| crystal | symmetry | system | theory | remark | energy per unit area to pull the two half-crystals rigidly apart by 0.25 Å [J/m²] | energy per unit area to pull the two half-crystals rigidly apart by 0.45 Å [J/m²] | energy per unit area to pull the two half-crystals rigidly apart by 0.65 Å [J/m²] | energy per unit area to pull the two half-crystals rigidly apart by 0.9 Å [J/m²] | energy per unit area to pull the two half-crystals rigidly apart by 1.4 Å [J/m²] | energy per unit area to pull the two half-crystals rigidly apart by 2.2 Å [J/m²] |
|---|---|---|---|---|---|---|---|---|---|---|
| Al (aluminum) | Fm-3m | cleavage along a (111) plane doped with La at Al sites, lanthanum sheet concentration 3.63/nm², equivalent to 1 in every 4 primitive planar cells, neutral supercell, split at an interlayer distance of 2.30 Å | DFT (r2SCAN) | the guests by themselves already part the crystal | 0.081 | 0.214 | 0.366 | 0.552 | 0.866 | 1.193 |